First-principles data

NbMnIrAl (F$\bar{4}$3m)
functional: HSE06
average volume per atom: 14.0 A^3/atom

Hf$_2$Ti$_4$NiSb (Pm)
functional: HSE06
average volume per atom: 17.6 A^3/atom

Ga$_2$Al$_2$B$_3$As$_7$ (R3m), +3% biaxial strain in the (0001) plane
functional: PET-OMAD-S (machine-learned potential)
average volume per atom: 19.6 A^3/atom

beta-O (R$\bar{3}$m), +2% biaxial strain in the (0001) plane
functional: rVV10
remark: doubtful: two programs disagree under rVV10
average volume per atom: 18.3 A^3/atom